Simulation summary

When Cu2 P2 Pt1 [P-1, No. 2] is calculated with r2SCAN+rVV10, the ρ is 9.08 g cm⁻³, the energy relative to competing phases is 100 meV per atom, the cohesive energy per atom is 4.67 eV atom⁻¹ and the total density of states (TDOS) at E<sub>F</sub> is 0.19 per eV per atom.
When CuMgGe3N5 [P21/c] is calculated with DFT (r2SCAN), the ρ is 5.20 g cm⁻³, the energy relative to competing phases is 40 meV per atom and the cohesive energy per atom is 4.45 eV atom⁻¹.
When Th2TeS [P63/mmc] is calculated with r2SCAN+rVV10, the ρ is 9.47 g cm⁻³, the cohesive energy per atom is 6.21 eV atom⁻¹ and the total density of states (TDOS) at E<sub>F</sub> is 0.868 per eV per atom.
When TiAlAs2 [Cmc21] is calculated with r2SCAN+rVV10, the ρ is 4.68 g cm⁻³, the energy relative to competing phases is 211 meV per atom, the cohesive energy per atom is 4.33 eV atom⁻¹ and the total density of states (TDOS) at E<sub>F</sub> is 0.16 per eV per atom.